DFT results

Q: What does r²SCAN give for interstitial Cu in Dy2FeN3 [Immm] (remark: 4f moments left out)?
A: The lattice volume expansion due to a single copper interstitial is 12.7 Å^3 and the ΔM_tot of the cell on adding one Cu atom is 0.00 Bohr magnetons.